Calculated properties

| Compound | Symmetry | Theory | G_Hill [GPa] | E_Hill [GPa] |
|---|---|---|---|---|
| SnNiAg2 | Pm, monoclinic | MACE-MPA-0 (machine-learned potential) | 18.40 | 51.24 |